the bond scission of adsorbed CH3CH that gives CH3C* and H* on iridium (100) was studied in rev-vdW-DF2 (remark: this method missed its lab check), where its E_a from the adsorbed reactant equals 0.19 eV.
the reaction Al(N(CH3)2)(acac)* → Al(acac)* + N(CH3)2* on Al/Cu-terminated η2-CuAl(001) (axes b < c < a) (acac: acetylacetonate) was studied in optB88-vdW//rev-vdW-DF2 (remark: the same calculation in rev-vdW-DF2 missed its lab check; the saddle has no imaginary mode on a rigid slab), where its E_a from the adsorbed reactant equals 1.07 eV.